Within WC, Ca4GaP [P4/mmm, No. 123] is found to have a N(E) within ~0.4 eV of EF of 0.491 states/eV per atom.
Within OFR2, a neutral La vacancy in Sr3La3ScSe8 [R-3m] (30-atom cell) is found to have a N(E) within ~0.4 eV of EF of 0.208 states/eV per atom.
Cd substituting for Ga in LaPdGaAl [R3m] (1 in 8) was studied in HSE, where its N(E) within ~0.4 eV of EF equals 0.538 states/eV per atom.
SrMg2Zn2Ge2 [R-3m, No. 166] was studied in PBEsol+D3(BJ), where its N(E) within ~0.4 eV of EF equals 0.240 states/eV per atom.
DyAl3C3 [P63/mmc, No. 194] was studied in r²SCAN, where its N(E) within ~0.4 eV of EF equals 0.401 states/eV per atom, its spin polarization around the Fermi energy equals -91.90 % and its largest local magnetic moment (spin contribution) equals 4.794 Bohr magnetons.
YNiZnSi2 [I-4m2, No. 119] was studied in GGA-PBEsol, where its N(E) within ~0.4 eV of EF equals 0.245 states/eV per atom.
A substitutional platinum impurity at the nickel site (Pt_Ni) in HfNbNiGe2 [C2/m, No. 12] (1 out of 6) was studied in AM05, where its N(E) within ~0.4 eV of EF equals 0.501 states/eV per atom.
A substitutional bismuth impurity at the antimony site (Bi_Sb) (next to 2 Y and 4 Zr) in Y2ZrSb3 [I4/mmm, No. 139] (1 out of 15) was studied in BEEF-vdW, where its N(E) within ~0.4 eV of EF equals 0.408 states/eV per atom.
Within HSE, Li substituting for Sn in Ti3Sn [Pm-3m] (1 in 8) is found to have a N(E) within ~0.4 eV of EF of 0.896 states/eV per atom.
Within HSE, Ir substituting for Co (next to 6 Sc and 3 Zn) in ScCoZn [P31m] (1 in 9) is found to have a N(E) within ~0.4 eV of EF of 0.532 states/eV per atom.
Within HSE, a substitutional indium impurity at the sodium site (In_Na) (site 1 of 2) in MgZn2-type Na2Ba (1 out of 24) is found to have a N(E) within ~0.4 eV of EF of 0.689 states/eV per atom.
A neutral carbon interstitial (C_i) in VCrPd6 [P4/mmm, No. 123] (32 atoms per supercell) was studied in r²SCAN, where its N(E) within ~0.4 eV of EF equals 0.898 states/eV per atom, its spin polarization around the Fermi energy equals 54.03 %, its net spin magnetization integrated over the cell equals 17.82 Bohr magnetons and its largest local magnetic moment (spin contribution) equals 3.495 Bohr magnetons.
Within HSE, K substituting for Sr in SrZnSb2 [P4/nmm] (1 in 8) is found to have a N(E) within ~0.4 eV of EF of 0.153 states/eV per atom.
Ti2PtCuAl2 [P-6m2, No. 187] was studied in GGA-PBEsol, where its N(E) within ~0.4 eV of EF equals 0.815 states/eV per atom.
A neutral Ge-on-Pt antisite in BaPtSnGe2 [I4mm] (25-atom cell) was studied in GGA-PBEsol, where its N(E) within ~0.4 eV of EF equals 0.330 states/eV per atom.
Within GGA-PBEsol, a neutral molybdenum vacancy (Vac_Mo) in V2MoFe [P4/mmm, No. 123] (32 atoms per supercell) (remark: doubtful: the average over energy may be far from the value at the Fermi level itself, and can even change the other way) is found to have a N(E) within ~0.4 eV of EF of 0.899 states/eV per atom.
A substitutional cobalt impurity at the platinum site (Co_Pt) in PtCu3 [Pm-3m, No. 221] (1 out of 8) was studied in GGA-PBEsol, where its N(E) within ~0.4 eV of EF equals 0.554 states/eV per atom, its spin polarization around the Fermi energy equals -21.57 % and its largest local magnetic moment (spin contribution) equals 1.574 Bohr magnetons.
Within r²SCAN, CuNiZn2Ge [P2/m, No. 10] is found to have a N(E) within ~0.4 eV of EF of 0.267 states/eV per atom.
Within DFT-LDA, SrAl [C2/m, No. 12] is found to have a N(E) within ~0.4 eV of EF of 0.731 states/eV per atom.
Mg substituting for Zn (next to 4 Ir and 6 Zn) in SrIr5Zn7 [C2] (1 in 14) was studied in GGA-PBEsol, where its N(E) within ~0.4 eV of EF equals 0.580 states/eV per atom.
Within r²SCAN-L, Si substituting for Al (next to 3 C) in Al8C3N4 [R-3m] (12.5% Si) is found to have a N(E) within ~0.4 eV of EF of 0.126 states/eV per atom.
Within HSE, Magnéli phase Ti6O11 [P-1, No. 2] is found to have a N(E) within ~0.4 eV of EF of 0.099 states/eV per atom, a spin polarization around the Fermi energy of 74.09 % and a largest local magnetic moment (spin contribution) of 0.473 Bohr magnetons.
A substitutional gallium impurity at the iron site (Ga_Fe) in Fe2Al3Si [Fd-3m, No. 227] (1 out of 8) was studied in GGA-PBEsol (remark: doubtful: the average over energy may be far from the value at the Fermi level itself, and can even change the other way), where its N(E) within ~0.4 eV of EF equals 0.538 states/eV per atom.
CaIr2Ge2 [I4/mmm, No. 139] was studied in r²SCAN+SOC, where its N(E) within ~0.4 eV of EF equals 0.284 states/eV per atom.